Formula; Theory; Remark; Result
Pmc21 AlInN2(110) [wurtzite (10-10)] on C2/c BiVO4(11-1), fit 3; r2SCAN+rVV10 with HSE06 band edges; -; "hole barrier from AlInN2 into BiVO4 0.637 eV; electron barrier from BiVO4 into AlInN2 0.0130 eV"
ZnS(110) [F-43m] covered by LaFeO3(100) [Pnma]; r2SCAN+rVV10 with HSE06 band edges; -; "hole barrier from LaFeO3 into ZnS -1.10 eV; electron barrier from ZnS into LaFeO3 -0.842 eV"
InAs(111)A [F-43m] covered by LaSeF(0001) [P63/mmc]; r2SCAN+rVV10 with HSE06 band edges; -; "hole barrier from LaSeF into InAs -0.610 eV; electron barrier from InAs into LaSeF 1.55 eV"
Cu2O(110) [Pn-3m] covered by RbO(001) [Immm]; r2SCAN+rVV10 with HSE06 band edges; -; "hole barrier from RbO into Cu2O 0.411 eV; electron barrier from Cu2O into RbO 1.96 eV"
MoSe2(0001) [P63/mmc] covered by Ba2MgWO6(110) [Fm-3m], fit 2; r2SCAN+rVV10 with HSE06 band edges; -; "hole barrier from Ba2MgWO6 into MoSe2 -1.87 eV; electron barrier from MoSe2 into Ba2MgWO6 1.02 eV"
BiVO4(010) [C2/c] covered by CsH(100) [Fm-3m]; r2SCAN+rVV10 with HSE06 band edges; -; "hole barrier from CsH into BiVO4 2.24 eV; electron barrier from BiVO4 into CsH 2.33 eV"
SrS(100) [Fm-3m] covered by KLaS2(10-14) [R-3m]; r2SCAN+rVV10 with HSE06 band edges; -; "hole barrier from KLaS2 into SrS -0.0867 eV; electron barrier from SrS into KLaS2 -0.0576 eV"
CuInSe2(101) [I-42d] covered by La2O3(0001) [P-3m1]; r2SCAN+rVV10 with HSE06 band edges; -; "hole barrier from La2O3 into CuInSe2 -1.63 eV; electron barrier from CuInSe2 into La2O3 2.90 eV"
Ibam SiS2(100) on P42/mnm SnO2(101); r2SCAN+rVV10 with HSE06 band edges; -; "hole barrier from SiS2 into SnO2 1.90 eV; electron barrier from SnO2 into SiS2 2.93 eV"
Fm-3m MgO(100) on F-43m HoNiSb(100); r2SCAN+rVV10 with HSE06 band edges; 4f levels left out; "hole barrier from MgO into HoNiSb -3.81 eV; electron barrier from HoNiSb into MgO 2.47 eV"
CuGaS2(101) [I-42d] covered by RbSmO2(0001) [R-3m], fit 2; r2SCAN+rVV10 with HSE06 band edges; 4f levels left out; "hole barrier from RbSmO2 into CuGaS2 1.25 eV; electron barrier from CuGaS2 into RbSmO2 3.95 eV"
Na3P(10-11) [P63/mmc] covered by BaZnOS(010) [Cmcm]; r2SCAN+rVV10 with HSE06 band edges; -; "hole barrier from BaZnOS into Na3P -2.53 eV; electron barrier from Na3P into BaZnOS -0.314 eV"
P3121 GeO2(01-11) on I-42d CuAlTe2(110), fit 2; r2SCAN+rVV10 with HSE06 band edges; -; "hole barrier from GeO2 into CuAlTe2 -3.91 eV; electron barrier from CuAlTe2 into GeO2 -0.592 eV"
AlF3(10-14) [R-3c] covered by AlP(110) [F-43m]; r2SCAN+rVV10 with HSE06 band edges; -; "hole barrier from AlP into AlF3 6.20 eV; electron barrier from AlF3 into AlP -2.28 eV"
Al2O3(01-12) [R-3c] covered by CaMg2Sb2(0001) [P-3m1], fit 3; r2SCAN+rVV10 with HSE06 band edges; -; "hole barrier from CaMg2Sb2 into Al2O3 4.54 eV; electron barrier from Al2O3 into CaMg2Sb2 -2.48 eV"
F-43m TmNiSb(110) on Fm-3m CaF2(110); r2SCAN+rVV10 with HSE06 band edges; 4f levels left out; "hole barrier from TmNiSb into CaF2 7.54 eV; electron barrier from CaF2 into TmNiSb -1.57 eV"
CeO2(110) [Fm-3m] covered by HgCdTe2(112) [P-4m2] [zincblende (110)], fit 2; r2SCAN+rVV10 with HSE06 band edges; -; "hole barrier from HgCdTe2 into CeO2 2.52 eV; electron barrier from CeO2 into HgCdTe2 -0.522 eV"
RbTmS2(10-14) [R-3m] covered by ScF3(110) [Pm-3m]; r2SCAN+rVV10 with HSE06 band edges; 4f levels left out; "hole barrier from ScF3 into RbTmS2 -4.72 eV; electron barrier from RbTmS2 into ScF3 0.891 eV"
ZrSiO4(110) [I41/amd] covered by PbTe(100) [Fm-3m]; r2SCAN+rVV10 with HSE06 band edges; -; "hole barrier from PbTe into ZrSiO4 4.62 eV; electron barrier from ZrSiO4 into PbTe -1.48 eV"
R-3m KNdS2(0001) on F-43m GaAs(111)A, fit 3; r2SCAN+rVV10 with HSE06 band edges; 4f levels left out; "hole barrier from KNdS2 into GaAs 0.731 eV; electron barrier from GaAs into KNdS2 2.50 eV"
MoSe2(0001) [P63/mmc] covered by Na2S5(110) [Pnma]; r2SCAN+rVV10 with HSE06 band edges; -; "hole barrier from Na2S5 into MoSe2 0.00887 eV; electron barrier from MoSe2 into Na2S5 1.39 eV"
Si(100) [Fd-3m] covered by PrSF(001) [P4/nmm]; r2SCAN+rVV10 with HSE06 band edges; 4f levels left out; "hole barrier from PrSF into Si -1.75 eV; electron barrier from Si into PrSF -0.787 eV"
ZnGa2S4(100) [I-4] covered by AlInN2(010) [Pmc21] [wurtzite (10-10)]; r2SCAN+rVV10 with HSE06 band edges; -; "hole barrier from AlInN2 into ZnGa2S4 0.107 eV; electron barrier from ZnGa2S4 into AlInN2 -0.950 eV"
Sb2Te3(0001) [R-3m] covered by AgAlTe2(101) [I-42d]; r2SCAN+rVV10 with HSE06 band edges; -; "hole barrier from AgAlTe2 into Sb2Te3 -0.388 eV; electron barrier from Sb2Te3 into AgAlTe2 1.36 eV"